| compound | theory | remark | result |
|---|---|---|---|
| film of Zn (0001) on Y2SiO5 (001) (X2 oxyorthosilicate structure) | r2SCAN+rVV10 | this method failed a lab check: a work of adhesion's change between two substrates | interface separation energy 0.840 J m-2; work of adhesion (limited to the metal's work of cohesion) 0.836 J m-2; contact angle 63.4 degrees |
| LaAlO3 (10-14) [R-3c] on BiFeO3 (11-20) [R3c] | r2SCAN+rVV10 | - | work of separation per unit area 3.16 J m-2; shortest film–substrate distance 1.88 Å; interfacial dipole -0.768 eV |